* IrWO$_{5}$(010) slab (Amm2, #38), 9.8-Å-thick slab: PBEsol mean distance to the nearest neighbour 1.880 Å, distance between the film's outermost nuclei 8.444 Å, shortest distance between two atoms 1.788 Å
* HfSnO4 (Cmmm), (100) surface, 13.7 Å film: PBE mean distance to the nearest neighbour 2.040 Å, distance between the film's outermost nuclei 13.04 Å, shortest distance between two atoms 1.967 Å
* hexagonal GeO$_{2}$(0001) slab, 5.7-Å-thick slab: PBEsol mean distance to the nearest neighbour 1.699 Å, distance between the film's outermost nuclei 4.831 Å, shortest distance between two atoms 1.630 Å
* In$_{6}$TeSe$_{3}$S$_{2}$, freestanding sheet: PBE mean distance to the nearest neighbour 2.644 Å, height between the outermost atoms 5.689 Å, lattice constant a 4.084 Å, lattice constant b 21.13 Å, mean distance from Se to its 3 nearest neighbours 2.680 Å, mean distance from Te to its 3 nearest neighbours 2.854 Å
* Ga$_{2}$AlN$_{3}$(010) slab (Imm2, #44), 19.1-Å-thick slab: PBE mean distance to the nearest neighbour 1.911 Å, distance between the film's outermost nuclei 17.45 Å, shortest distance between two atoms 1.853 Å
* CaBaS$_{2}$(11$\bar{2}$0) slab (R$\bar{3}$m, #166), 6.3-Å-thick slab: PBEsol mean distance to the nearest neighbour 2.847 Å, distance between the film's outermost nuclei 4.436 Å, shortest distance between two atoms 2.756 Å
* Cd$_{2}$V$_{2}$O$_{7}$(110) slab (C2/m, #12), 10.9-Å-thick slab: PBEsol mean distance to the nearest neighbour 1.803 Å, distance between the film's outermost nuclei 9.948 Å, shortest distance between two atoms 1.694 Å
* D022 TiAl3 (I4/mmm), (100) surface, 9.5 Å film: PBEsol mean distance to the nearest neighbour 2.702 Å, distance between the film's outermost nuclei 7.743 Å, shortest distance between two atoms 2.682 Å